Within transition-state theory on r2SCAN+rVV10, the reaction [C4H9O3P]H* + RuCp2 → [C4H9O3P]Ru(C5H5)* + CpH (RuCp2 = bis(cyclopentadienyl)ruthenium) at a full inhibitor layer of butylphosphonic acid (bound by BuPO3H2 + OH* → PC4H10O3* + H2O; 0.7 per nm²) on methylated amorphous SiO2 (a model of SiOCH), with 2.8 Si-CH3 and 1.4 OH per nm² (1.45 nm² cell, gas at 10 Pa) (remark: not checked against measurements; one patch of a glass that a learned potential made; the slab may have a lower form; with estimated vibrations) is found to have a log10 of the net turnover frequency in s⁻¹ at 150 °C, neglecting competing reactions of -17.1, a log10 of the net turnover frequency in s⁻¹ at 250 °C, neglecting competing reactions of -13.9 and a log10 of the net turnover frequency in s⁻¹ at 350 °C, neglecting competing reactions of -11.7.